Compound; Symmetry; System; Theory; Remark; Result; measured
SrPb5Te6; C2/m, #12; -; r2SCAN+rVV10+SOC; -; calculated smallest direct gap 0.559 eV; -
LaFBr2; P63/mmc, #194; at the lattice parameters of LaFI2; HSE06+D3; -; calculated smallest direct gap 5.433 eV; -
KBe4Sb3; P4/mmm; -; DFT (r2SCAN); doubtful: the gap is so narrow that the bands may be crossed or inverted; calculated smallest direct gap 0.104 eV; -
Mg3Ga2O6; R3m, #160; under biaxial strain of -2.4% in the (0001) plane; r2SCANh; -; calculated smallest direct gap 4.519 eV; -
CdTe (cadmium telluride); -; +1% uniaxial strain parallel to [001]; hybrid DFT (HSE06); -; calculated smallest direct gap 1.493 eV; unstrained CdTe (zincblende, F-43m): band gap 1.56 eV (300 K)
ordered In1.5Al0.5S3; Cm, #8; under 4 GPa; DD-RSH-CAM; -; calculated smallest direct gap 2.088 eV; -
Na2WO2F4; C2/m, #12; -; r2SCAN0+SOC; -; calculated smallest direct gap 5.417 eV; -
CClF3 (chlorotrifluoromethane); Cmc21, #36; under 6 GPa; DD-r2SCANH; -; calculated smallest direct gap 11.63 eV; -
LiHSe (lithium hydrogen selenide); Cc, #9; +0.8% uniaxial strain parallel to [001]; DFT (PBEsol); -; calculated smallest direct gap 2.627 eV; -
Ag2ZnGeSe2Te2; C2, #5; -; hybrid DFT (HSE06); -; "calculated smallest direct gap 0.599 eV; direction-averaged hole mass mh (harmonic mean) 0.208 m_e"; -
Cs2SrI3Cl; Immm; on the lattice of Cs2CaI3Cl; hybrid DFT (HSE06); -; calculated smallest direct gap 5.125 eV; -
N2H8AtCl; F-43m, #216; under 1.5 GPa; PBEsol+SOC; -; calculated smallest direct gap 3.223 eV; -
Na3HF2; Immm, #71; +1.6% uniaxial strain parallel to [001]; DFT (PBEsol); -; calculated smallest direct gap 5.163 eV; -
AlGaTe2; Cm; -; DD-PBE0; -; calculated smallest direct gap 2.000 eV; -
Sn3Pb3S2Se4; C2, #5; under biaxial strain of -0.5% in the (010) plane; TPSSh; doubtful: the run may have ended in a false, metastable or unconverged electronic or spin state; calculated smallest direct gap 0.193 eV; -
chalcopyrite zinc tin nitride; -; under 5 GPa; MS-B86bl; doubtful: the gap is so narrow that the bands may be crossed or inverted; calculated smallest direct gap 0.050 eV; -